Simulation summary

| compound | space group | theory | remark | result |
|---|---|---|---|---|
| MgTiO₃ | No. 99 | PBE+D3(BJ) | doubtful | effective mass of electrons 1.02 m_0 |
| Hf3Zr2N5 | C2/m | LAK | - | density of states at the Fermi energy 0.305 states/eV per atom |
| Ca₄Nb₂O₉ | No. 164 | DFT (PBE) | - | E_form -2.8 eV per atom |
| W6ZnSiSe6 | P-6 | GFN1-xTB (tight binding) | - | atomic volume 20 Å³ per atom |